Computed values

When a near-interface V_N in a pseudomorphic Al0.5Ga0.5N/GaN(0001) heterostructure (depth 4.2 Å in GaN, interface 1 = Ga-polar (0001) GaN meeting Al0.5Ga0.5N, 4 Ga nearest neighbours) is calculated with HSE06 (remark: one site in one model; this method missed its lab check), the optical (vertical) defect level for charge 0 → -1, referenced to the valence band edge of GaN is 3.88 eV, the lattice relaxation energy following the vertical 0 → -1 transition is 0.71 eV, the optical (vertical) defect level for charge -1 → 0, referenced to the valence band edge of GaN is 2.40 eV, the lattice relaxation energy following the vertical -1 → 0 transition is 0.76 eV and the mass-weighted displacement ΔQ between charge states 0 and -1 is 3.0 amu^½ Å. When a Ga vacancy near the Al2SiO5/GaN(0001) interface (0.8 Å into GaN from interface 1, Ga-polarity (0001) face of GaN touching Al2SiO5, 3 bonds to N and 1 to O) is calculated with HSE06 (remark: one site in one model; a metastable level; a broken-symmetry spin state; this method missed its lab check), the optical (vertical) defect level for charge 0 → -1, referenced to the valence band edge of GaN is 1.93 eV, the lattice relaxation energy following the vertical 0 → -1 transition is 0.63 eV, the optical (vertical) defect level for charge -1 → 0, referenced to the valence band edge of GaN is 0.59 eV, the lattice relaxation energy following the vertical -1 → 0 transition is 0.72 eV and the mass-weighted displacement ΔQ between charge states 0 and -1 is 2.1 amu^½ Å. We ran HSE06 on a Ga vacancy near the interface of SiO2 on GaN(1-100) (3.4 Å into the GaN from interface 2, at a site bonded to 4 N) (remark: one site in one model; this method missed its lab check) and found that its optical (vertical) defect level for charge 0 → -1, referenced to the valence band edge of GaN is 2.02 eV, its lattice relaxation energy following the vertical 0 → -1 transition is 0.50 eV, its optical (vertical) defect level for charge -1 → 0, referenced to the valence band edge of GaN is 0.93 eV, its lattice relaxation energy following the vertical -1 → 0 transition is 0.59 eV and its mass-weighted displacement ΔQ between charge states 0 and -1 is 2.3 amu^½ Å.